Computed values

formula & space group & case & method & calculated E_gap [eV] \\
\hline
monoclinic ordered Ba0.5Sr0.5Zr0.5Ti0.5O3 & Pm & (1+1) SL & PBE0 & 4.72 \\
rhombohedral ordered MgSn0.5Si0.5O3 & R3 & - & HSE06@PBE & 4.97 \\